First-principles data

formula, symmetry, system, functional, remark, electron affinity at the semilocal level [eV], ionisation potential from a semi-local functional [eV]
LiTlBa2Mg4W2O8(PO4)4, C2, (001) surface, r²SCAN+rVV10, -, 6.79, 9.30
V2S3, P21/m, (10-1) surface, r²SCAN+rVV10, -, 5.07, 5.30
Cr2Ge3O12, P21/c, (100) surface, r²SCAN+rVV10, -, 7.40, 8.16
SnRb3Br6, "R-3, rhombohedral", (01-12)-oriented surface, r²SCAN+rVV10, about 0.5 eV more on a face of like energy, 4.13, 4.66